DFT (PBEsol) predicts that ZrO2 (P42/nmc) has an elastic constant C33 of 311.5 GPa, an elastic constant C44 of 34.18 GPa, a Poisson's ratio (Hill average) of 0.322, a longitudinal speed of sound in a polycrystal of 6.905 km/s, a transverse speed of sound in a polycrystal of 3.536 km/s and an elastic Debye temperature of 528.7 K. In the lab, it shows a Poisson's ratio of 0.31 (tetragonal, TZP ceramic). In the lab, ZrO2 (phase not stated) shows a longitudinal speed of sound of 7020 m/s (ceramic, sample density 5.70 g/cm3) and a transverse speed of sound of 3660 m/s (ceramic, sample density 5.70 g/cm3).
vdW-DF-cx predicts that RbAu3Se2 (P-3m1) (remark: doubtful: it relaxed to a cell whose proportions differ from the given one's by over 8%) has an elastic constant C33 of 30.10 GPa, an elastic constant C44 of 20.16 GPa, a Poisson's ratio (Hill average) of 0.286, a longitudinal speed of sound in a polycrystal of 2.252 km/s, a transverse speed of sound in a polycrystal of 1.233 km/s and an elastic Debye temperature of 136.3 K.